Simulation summary

γ-FeHO2 (space group No. 63) by r²SCAN+U → E_form -1.43 eV/atom; vs experimental value: formation enthalpy = -552 kJ/mol, or -1.43 eV/atom (lepidocrocite (γ))